First-principles data

PBEsol gives S→Al substitution (S in place of Al) at the Σ3 (111)[1-10] symmetric tilt GB in CsCl-structure NiAl (one solute atom per 0.57 nm²) (remark: not checked against measurements) a change in ideal work of separation per segregant atom, Rice-Wang thermodynamic model, segregant at its most favourable site on either fracture surface (negative if embrittling) of -2.11 eV.
r2SCAN+rVV10//rev-vdW-DF2 gives the reaction Zn(C2H5)2F* + RuF4* → Ru(C2H5)F4* + Zn(C2H5)F* on Ru(0001) (remark: the same calculation in rev-vdW-DF2 missed its lab check; only an estimate, as no saddle converged) an activation energy relative to the separately adsorbed reactants of 0.82 eV.
transition-state theory on HSE06-D3(BJ)//r2SCAN+rVV10 gives tricarbonyl(cycloheptatriene)molybdenum adsorbed on a full inhibitor layer of butylphosphonic acid (bound by BuPO3H2 + OH* → PC4H10O3* + H2O; 3.4 per nm²), less one molecule per cell, on amorphous SiO2 surface with an OH density of 4.1 nm⁻² (1.45 nm² cell, gas at 10 Pa) (remark: not checked against measurements; one patch of a glass that a learned potential made; the slab has a lower form; with estimated vibrations) a log10 of the equilibrium fractional coverage by the intact molecule at 250 °C, ignoring reactions of -8.0.
r²SCAN predicts that an O atom (bonded to 1 In and 2 Ga; 2.89 Å from the defect) at interstitial H (charge -1; as H on metal; nearest metals Ga at 1.5 Å, Ga at 2.6 Å, Ga at 2.9 Å, In at 2.9 Å and In at 3.3 Å) in amorphous InGaO_x (In/Ga = 2/1) (remark: such values missed their lab check; a learned potential made the glass; usually not the lowest form at this charge; includes a lasting rearrangement of the glass) has a NQCC C_Q for ¹⁷O of 6.01 MHz and an EFG asymmetry parameter η of 0.28.